DFT results

compound & space group & system & method & remark & surface energy [J/m2] \\
\hline
Mg4Te3S & R3m & (11-23) surface & r²SCAN+rVV10 & - & 0.56 \\
orthorhombic zinc silicon nitride(320) surface & - & - & r²SCAN+rVV10 & may be polar & 2.61 \\
SrCdSi$_{2}$P$_{4}$(101) surface & I$\bar{4}$ & - & r2SCAN & perhaps lowered by a distortion & 0.57 \\
intermetallic Sr$_{3}$Ni$_{4}$In$_{4}$(310) surface & I$\bar{4}$3m & non-spin-polarized & PBEsol & - & 1.00 \\
Ag$_{2}$CdSiSe$_{2}$S$_{2}$(310) surface & C2 & - & r2SCAN & - & 0.38 \\
intermetallic SrRhBi(100) surface & P2$_{1}$/c & - & r2SCAN & - & 0.52 \\
Fe$_{2}$Co$_{2}$Ge (iron cobalt germanide) & R$\bar{3}$m & (01$\bar{1}$8) surface plane & r2SCAN & - & 2.19 \\
Sc$_{6}$GeSe$_{5}$(131) surface & C2/m & - & r2SCAN & - & 0.60 \\